BeAl2O4 (100)/CaAl4O7 (100) interface by r2SCAN+rVV10 with HSE06 band edges => ΔEv (BeAl2O4 relative to CaAl4O7) 0.541 eV, ΔEc (BeAl2O4 relative to CaAl4O7) 3.07 eV